Computed values

Crystal	Symmetry	Method	Result
Sn2Pt2MnLi	P-4m2, No. 115	r2SCAN meta-GGA	polycrystalline Poisson's ratio ν (Hill average) 0.386; polycrystalline longitudinal sound velocity 3.698 km s⁻¹; transverse acoustic velocity v_T in polycrystalline form 1.596 km s⁻¹; Debye temperature from elastic wave velocities 198.5 K
La2Ir3NiP4	P-4m2	PBEsol+DMFT	maximum long-time d-shell magnetic moment in the paramagnetic phase 0.120 Bohr magnetons; largest instantaneous d-shell magnetic moment 0.996 Bohr magnetons